Calculated properties

r2SCAN + SOC gives FeBO3 (P21/c) a MAE density of 0.12 MJ/m³ and an E_MAE of 0.042 meV per magnetic atom. r2SCAN + SOC predicts that Ti5FeCo4 (P4/mmm) has a MAE density of -0.0070 MJ/m³ and an E_MAE of -0.0012 meV per magnetic atom.